Simulation summary

crystal	symmetry	system	method	remark	initial-state S 2p core-level binding energy shift relative to the pristine crystal for an atom 0.7 Å from the defect center [eV]	initial-state Mo 3d BE shift vs. the perfect crystal (avg. of 2 atoms, 2.3 Å from defect center) [eV]	initial-state S 2p core-level binding energy shift relative to the pristine crystal for an atom 2.8 Å from the defect center [eV]	initial-state S 2p BE shift vs. the perfect crystal (avg. of 2 atoms, 2.9 Å from defect center) [eV]	initial-state S 2p BE shift vs. the perfect crystal (avg. of 2 atoms, 3.5 Å from defect center) [eV]	initial-state S 2p BE shift vs. the perfect crystal (avg. of 2 atoms, 4.0 Å from defect center) [eV]
molybdenite (MoS2)	P63/mmc	rhenium–hydrogen defect pair (Re_Mo–H_i), 2H polytype, experimental lattice constants, charge state 0	r2SCAN meta-GGA	such values missed their lab check, which had only other elements	0.19	-0.02	0.18	0.12	0.04	0.02